Computed values

Compound & Case & Method & Remark & Result \\
\hline
reaction Co(cyclo[CCHCHCHCH])* → Co* + cyclo[CCHCHCHCH]* on Co/Si-terminated CoSi2(110) & - & optB88-vdW//rev-vdW-DF2 & the same calculation in rev-vdW-DF2 missed its lab check; the saddle has no imaginary mode on a rigid slab & energy barrier for the surface reaction from the adsorbed initial state 0.57 eV \\
an antiparallel bilayer of CdI2 in AbC CbA stacking & sites lettered from the bottom, anions in capitals & r2SCAN+rVV10 & not checked against measurements & E − E(AbC AcB) 73.08 meV per unit cell; interlayer distance between facing atomic planes 4.230 angstrom \\
amorphous mixed oxide of indium, gallium and zinc in the atomic proportions 2:1:3 & Zn atom (bonded to 4 O; to 5 O without the defect; 3.08 Å from the defect) at an O vacancy holding one H (charge -1; as H on metal; the missing O was bonded to 2 In and 2 Zn; nearest metals In at 2.2 Å, In at 2.3 Å, Zn at 2.4 Å, Ga at 2.9 Å and Zn at 3.0 Å) & HSE06 on r2SCAN geometries & such values missed their lab check; a learned potential made the glass; it may ionize in a larger cell; metals trap two of the electrons, and in HSE06 such forms are almost never as stable as charge +1 & C_Q(⁶⁷Zn) -17.1 MHz \\
gallium mononitride & substitutional Mn on the Ga site neighboring substitutional Ca on the Ga site, charge 0, spin 3/2, about Cs symmetry, nucleus: Mn with 4 N at 1.77 to 1.93 Å, part of the defect and with the most spin & DFT-HSE06 & transition-metal guests' couplings missed their lab check; the orbital term is left out, and may be large & ⁵⁵Mn isotropic hyperfine coupling constant -86.6 MHz; A_aniso(⁵⁵Mn) (A∥ = A_iso + 2A_aniso) -42.1 MHz \\